Calculated properties

Al5 B1 P6 (Cm) was studied in PBE+D3(BJ), where its mh* (harmonic average over directions) equals 0.409 m_0.

HfSi3O8 (P2) (-1.5% biaxial strain in the (001) plane) was studied in DFT (LDA) (remark: doubtful), where its mh* (harmonic average over directions) equals 1.849 m_0.

Sc5AlN6 (R3) was studied in DFT-PBEsol (remark: doubtful), where its mh* (harmonic average over directions) equals 0.380 m_0.

ordered Hf0.25Zr0.75O2 (Pm) (+2.4% (001) biaxial strain) was studied in DFT (LDA), where its mh* (harmonic average over directions) equals 3.323 m_0.

aluminum molybdenum oxide (Al6MoO12) (R-3) was studied in SCAN (remark: doubtful), where its mh* (harmonic average over directions) equals 1.018 m_0.

Ge3 N8 Si1 Sn2 (Pm) was studied in PBEsol+D3(BJ) (remark: doubtful), where its mh* (harmonic average over directions) equals 4.342 m_0.

ordered Ge1.5Si1.5N4 (R3) (+1.2% (10-10) biaxial strain) was studied in DFT-PBE (remark: doubtful), where its mh* (harmonic average over directions) equals 1.311 m_0 and its strain energy per atom equals 4.000 meV atom⁻¹.

Within mBJ, Cd3 S3 Se2 Zn2 (R3m) (uniaxial strain ∥ [1-100]: -3%) is found to have a mh* (harmonic average over directions) of 0.492 m_0.

Within optB88-vdW, TiSi2O6 (C222) (-2.25% biaxial strain in the (100) plane) is found to have a mh* (harmonic average over directions) of 2.006 m_0, a strain energy per atom of 7.723 meV atom⁻¹ and a mean in-plane stress σ∥ (positive = tensile) of -3.281 GPa.

Within rev-vdW-DF2, β-mercurous molybdate is found to have a mh* (harmonic average over directions) of 0.830 m_0.

A nanosheet of thallium(I) iodide was studied in DFT-PBEsol, where its mh* (harmonic average over directions) equals 0.280 m_0.

K2 Nb1 O6 Sb1 (Pmm2) was studied in LAK (remark: doubtful), where its mh* (harmonic average over directions) equals 1.288 m_0.

Sn2GeSi3N8 (Pm) (+2.25% biaxial strain in the (001) plane, other dimensions held) was studied in DFT-PBEsol (remark: doubtful), where its mh* (harmonic average over directions) equals 2.106 m_0.

Within r2SCAN+rVV10, Ge1 Mg3 O4 (Cm) is found to have a mh* (harmonic average over directions) of 2.241 m_0.

barium lead titanium oxide (Ba2PbTiO6) (Pmm2) (uniaxial strain ∥ [100]: -3.6%) was studied in DFT-PBEsol (remark: doubtful: two programs disagree under PBEsol), where its mh* (harmonic average over directions) equals 2.449 m_0.

Within GLLB-SC, C5 Hf1 Si4 (I-4) is found to have a mh* (harmonic average over directions) of 1.436 m_0.

ottemannite tin sesquisulfide (Pnma) (+1% (010) biaxial strain) was studied in DFT (LDA), where its mh* (harmonic average over directions) equals 0.697 m_0, its strain energy per atom equals 0.787 meV atom⁻¹ and its mean in-plane stress σ∥ (positive = tensile) equals 0.547 GPa.

Within DFT-r2SCAN, strontium plumbate (I4/mcm) is found to have a mh* (harmonic average over directions) of 0.596 m_0.

Within DFT-PBEsol, C1 O1 S1 Si2 (Cc) (uniaxial strain ∥ [010]: -1.6%) is found to have a mh* (harmonic average over directions) of 1.304 m_0, a strain energy per atom of 1.121 meV atom⁻¹ and a uniaxial stress (tension positive) of -1.298 GPa.

Within DFT-PBEsol, Lu1 O7 Sc1 Si2 (C2) (+3.6% (100) biaxial strain) (remark: doubtful) is found to have a mh* (harmonic average over directions) of 3.552 m_0.

Within DFT-r2SCAN, B1 Ga5 P6 (Cm) is found to have a mh* (harmonic average over directions) of 0.256 m_0.

CsPd2O3 (R-3m) was studied in revTPSS (remark: doubtful), where its mh* (harmonic average over directions) equals 1.032 m_0.

Within revPBE+D3(BJ), GaAl2BN4 (Pm) is found to have a mh* (harmonic average over directions) of 0.608 m_0.

A nanosheet of tungsten telluride was studied in DFT-PBEsol, where its mh* (harmonic average over directions) equals 0.419 m_0 and its average two-dimensional elastic modulus E2D equals 96.82 N/m.

Within rev-vdW-DF2, Bi4 Ge1 Te7 (P-3m1) (uniaxial strain ∥ [11-20]: +3.6%) (remark: doubtful: the gap is so narrow that the bands may be inverted) is found to have a mh* (harmonic average over directions) of 0.080 m_0.

Within DFT-r2SCAN, yttrium scandium indium nitride (YSc4InN6) (C2/m) (+2.4% (001) biaxial strain, out-of-plane dimension fixed) is found to have a mh* (harmonic average over directions) of 0.490 m_0, a strain energy per atom of 19.93 meV atom⁻¹ and a mean in-plane stress σ∥ (positive = tensile) of 10.71 GPa.

ordered Cd0.4Zn0.6S (R3m) was studied in WC, where its mh* (harmonic average over directions) equals 0.439 m_0.

KO3Cl (Pnma) (+2.25% shear strain between [001] and [100]) was studied in DFT-r2SCAN (remark: doubtful), where its mh* (harmonic average over directions) equals 9.089 m_0.

ordered Hg0.25Zn0.75Se (P3m1) was studied in DFT-r2SCAN, where its mh* (harmonic average over directions) equals 0.276 m_0.

Within DFT-PBEsol, TaNbSb2O10 (Pm) is found to have a mh* (harmonic average over directions) of 2.387 m_0.

ordered GeS0.5Se1.5 (C2) (+1.2% (001) biaxial strain) was studied in DFT-r2SCAN (remark: doubtful), where its mh* (harmonic average over directions) equals 0.575 m_0.

Ga3B3N5As (Cm) (+1.6% uniaxial strain along [100]) was studied in DFT-PBE (remark: doubtful), where its mh* (harmonic average over directions) equals 0.388 m_0.